| Crystal | Space group | Case | Functional | Remark | Result |
|---|---|---|---|---|---|
| tetragonal Ba2CaWO6 (barium calcium tungstate) | #87 | missing O atom, at (0, 0, 0.27) on a 4e lattice site | r2SCAN with HSE06 band edges | further charges may be stable | no-phonon line energy for hole trapping by the defect in charge state +1 3.47 eV; relaxation energy for hole capture in charge state +1 0.89 eV; average vibrational quantum for hole capture by a center of charge +1 84 meV; lower bound to the Huang-Rhys S factor for hole capture at a centre in charge state +1 10.7; ΔE_b (classical, nonradiative hole capture, q = +1) 1.86 eV; luminescence peak if a centre of charge +1 captures a hole radiatively 2.58 eV |
| triclinic Sr4Zr3TiO12 | #2 | Al at the Ti position | r2SCAN with HSE06 band edges | further charges may be stable | ZPL (e⁻ capture at q = 0) 3.26 eV; Franck–Condon relaxation energy on electron trapping by the 0 charge state 1.27 eV; avg. phonon energy (e⁻ capture at q = 0) 54 meV; lower-bound estimate of the Huang–Rhys parameter S for electron trapping in charge state 0 23.3; classical electron capture barrier ΔE_b (initial charge 0) 0.78 eV; vertical emission energy for radiative electron capture by the 0 state 1.99 eV |
| GaAs (gallium arsenide) | - | Ta at the Ga position | r2SCAN with HSE06 band edges | - | ZPL (e⁻ capture at q = +1) 0.82 eV; Franck–Condon relaxation energy on electron trapping by the +1 charge state 0.11 eV; avg. phonon energy (e⁻ capture at q = +1) 26 meV; lower-bound estimate of the Huang–Rhys parameter S for electron trapping in charge state +1 4.5; classical electron capture barrier ΔE_b (initial charge +1) 1.10 eV; vertical emission energy for radiative electron capture by the +1 state 0.71 eV |
| Ti2Ni2AlBi | I-42d | Al vacancy | r2SCAN with HSE06 band edges | - | ZPL (e⁻ capture at q = +2) 0.36 eV; Franck–Condon relaxation energy on electron trapping by the +2 charge state 0.10 eV; avg. phonon energy (e⁻ capture at q = +2) 21 meV; lower-bound estimate of the Huang–Rhys parameter S for electron trapping in charge state +2 4.8; classical electron capture barrier ΔE_b (initial charge +2) 0.17 eV; vertical emission energy for radiative electron capture by the +2 state 0.26 eV |
| trigonal Mo2SeS3 | #156 | missing S atom, 1b position, fractional coordinates 1/3, 2/3, 0.88 | r2SCAN+rVV10 with HSE06 band edges | - | no-phonon line energy for hole trapping by the defect in charge state -1 0.82 eV; relaxation energy for hole capture in charge state -1 0.08 eV; luminescence peak if a centre of charge -1 captures a hole radiatively 0.74 eV; PL FWHM (300 K, hole capture, initial charge -1) 0.15 eV |
| Ag2TeS3 | Cc | S vacancy, site 4a at 0.26 0.46 0.68 | r2SCAN with HSE06 band edges | further charges may be stable | ZPL (e⁻ capture at q = +2) 1.62 eV; Franck–Condon relaxation energy on electron trapping by the +2 charge state 0.20 eV; avg. phonon energy (e⁻ capture at q = +2) 33 meV; classical electron capture barrier ΔE_b (initial charge +2) 2.49 eV; vertical emission energy for radiative electron capture by the +2 state 1.41 eV; photoluminescence linewidth at 300 K for recombination of a conduction-band electron with the defect in charge state +2 0.26 eV |
| orthorhombic silicon diphosphide | #55 | O at the P position, at (x, y, z) = (0.17, 0.3, 0), Wyckoff 4g | r2SCAN+rVV10 with HSE06 band edges | - | no-phonon line energy for hole trapping by the defect in charge state 0 1.01 eV; relaxation energy for hole capture in charge state 0 0.48 eV; average vibrational quantum for hole capture by a center of charge 0 26 meV; lower bound to the Huang-Rhys S factor for hole capture at a centre in charge state 0 18.4; ΔE_b (classical, nonradiative hole capture, q = 0) 0.15 eV; luminescence peak if a centre of charge 0 captures a hole radiatively 0.53 eV |
| chalcopyrite zinc silicon phosphide | - | O at the P position | r2SCAN with HSE06 band edges | - | no-phonon line energy for hole trapping by the defect in charge state -1 1.20 eV; relaxation energy for hole capture in charge state -1 0.31 eV; average vibrational quantum for hole capture by a center of charge -1 39 meV; ΔE_b (classical, nonradiative hole capture, q = -1) 0.64 eV; luminescence peak if a centre of charge -1 captures a hole radiatively 0.89 eV; PL FWHM (300 K, hole capture, initial charge -1) 0.32 eV |